First-principles data

Crystal	Symmetry	Theory	Imaginary part of the film's refractive index at 193 nm	Film n at 193 nm
Li2PbGeS4	I-42m	r²SCAN+rVV10 with the gap of HSE06, with independent particles	1.36	2.32